DFT results

orthorhombic SrLaPdPt [Amm2, #38]
functional: DFT (r2SCAN)
(ρλ)_max (worst transport axis): 21.1 ×10⁻¹⁶ Ω m²